| Crystal | Space group | System | Functional | Computed band gap [eV] | experiment |
|---|---|---|---|---|---|
| orthorhombic K1 O6 Sc1 Zr2 | No. 38 | - | HSE06 | 5.06 | - |
| monoclinic La1 Lu1 S4 Tl2 | No. 12 | at the lattice parameters of Cs2LaLuS4 | LDA | 1.79 | - |
| trigonal As2 Mn2 Sr1 | No. 164 | ferromagnetic configuration | HSE06 | 0.00 | - |
| monoclinic C3 Ta2 W1 | No. 12 | - | r2SCAN+SOC | 0.00 | - |
| monoclinic Ga2O3 | - | +3.38% [001]/[010] shear strain | HSE06@PBE | 4.02 | unstrained Ga2O3 (C2/m): band gap 4.9 eV (direct) |
| rhombohedral Mg4 O7 Zn3 | No. 166 | - | r²SCAN | 2.64 | - |
| monoclinic ordered Sr0.5Ca0.5Cd2As2 | No. 12 | - | PBEsol | 0.21 | - |
| ordered W0.5Mo0.5S2 | - | sheet | HSE06@PBE | 2.37 | - |